Simulation summary

With GGA-PBEsol, we obtain for GaIn₅AsPSb₄ (space group Cm, No. 8) an energy of mixing from In5GaAs2Sb4 and In5GaP2Sb4 in the Cm structure of 0.072 meV/atom.